DFT results

compound & space group & functional & result \\
\hline
triclinic C$_{19}$H$_{14}$O$_{2}$S$_{3}$ & P$\bar{1}$ & r2SCAN+rVV10 & m*$_{h}$ (9° off [1$\bar{1}$1]) 4.2 m0; hole effective mass at 14° from the a axis 43 m0 \\
orthorhombic CaFeOSe & Pnma & r2SCAN meta-GGA & ⟨q$_{Bader}$⟩(Ca) 1.54 e; ⟨q$_{Bader}$⟩(Fe) 1.14 e; ⟨q$_{Bader}$⟩(O) -1.36 e; ⟨q$_{Bader}$⟩(Se) -1.31 e \\